Computed values

1. tetragonal TiPd2Cd (P4/mmm): optB86b-vdW formation energy per atom -0.51 eV/atom
2. monoclinic Ca2SiSe5 (Cm): DFT-HSE06 (remark: doubtful) average electron effective mass 0.37 m₀
3. HgAl2Se2Te2 (C2): DFT-HSE06 average distance from the Al site to its 4 nearest neighbors 2.517 Å
4. monoclinic ordered CdS0.8Se0.2 (Cm), +4.5% uniaxial strain along [010], other dimensions held: DFT-HSE06 calculated lowest direct band-gap energy E_dir 1.765 eV, strain energy per atom 13.90 meV/atom, tension-positive uniaxial stress 3.690 GPa
5. orthorhombic BeSnPAs (I212121): DFT-r2SCAN volume per atom 21.0 Å^3/atom
6. cubic La2AgSi (Fm-3m): MS0 DOS within ~0.2 eV of E_F 0.939 states/eV per atom, average band velocity magnitude at E_F 2.496 10⁵ m/s
7. orthorhombic PtAu5 (Cmmm), -1.2% biaxial strain in the (100) plane: DFT-r2SCAN DOS within ~0.2 eV of E_F 0.277 states/eV per atom, strain energy per atom 2.068 meV/atom, average in-plane normal stress (+ tensile, − compressive) -1.717 GPa
8. Cd2Zn2S3Te (R3m): DFT-PBEsol calculated band-gap energy 0.00 eV
9. orthorhombic MnAu2 (Immm): AM05 DOS within ~0.2 eV of E_F 0.337 states/eV per atom, average band velocity magnitude at E_F 7.766 10⁵ m/s, degree of spin polarisation around E_F -7.36 %, largest local spin magnetic moment μ_spin 3.826 μ_B; vs observed: MnAu2 (tetragonal, I4/mmm): ordered moment = 3.04 μB (for Mn, 290 K)
10. cubic YScAuAg (F-43m): rSCAN formation energy per atom -0.61 eV/atom
11. rhombohedral K2LiSb (R3m): PET-OMat-S (machine-learned potential) C44 7.69 GPa, Poisson's ratio (Voigt–Reuss–Hill average) 0.187, speed of sound (longitudinal, polycrystalline) 2.921 km s⁻¹, transverse acoustic velocity v_T in polycrystalline form 1.813 km s⁻¹, Θ_D (elastic) 181.1 K
12. cubic Ra2LaAsO6 (Fm-3m): DFT-PBEsol average electron effective mass 0.57 m₀
13. monoclinic WAs2 (C2/m), +1.2% biaxial strain in the (010) plane: v2-sregTM calculated band-gap energy 0.00 eV
14. trigonal HgP2 (P-3m1): SOGGA DOS within ~0.2 eV of E_F 0.025 states/eV per atom
15. tetragonal In3Ir2Ag (P4/mmm): DFT-HSE06 DOS within ~0.2 eV of E_F 0.282 states/eV per atom
16. monoclinic Ca2ZrGeN4 (P2/m), at 4 GPa: DFT-HSE06 calculated lowest direct band-gap energy E_dir 1.705 eV